Q: What does PBE give for PtInAl [F-43m]?
A: The volume is 20 Å³ per atom.

Task: estimate the PET-OMAD-S (machine-learned potential) result for Bi3Sb2Te5 [R-3m] (+2% uniaxial strain along [0001]).
Answer: volume 31 Å³ per atom

Q: What does PBE give for LaMnGe3 [P63/mmc]?
A: The volume is 19 Å³ per atom.

Q: What does CHGNet 0.3.0 (machine-learned potential) give for MgGa2S2Se2 [C2, monoclinic] (+0.75% biaxial strain in the (001) plane)?
A: The volume is 25 Å³ per atom.